compound & space group & theory & energy above the hull (EAH) [meV per atom] & E$_{coh}$ [eV per atom] & mass density [g/cc] \\
\hline
FeGa$_{2}$SeS$_{3}$ & #1 & r²SCAN & 15 & 3.81 & 4.00 \\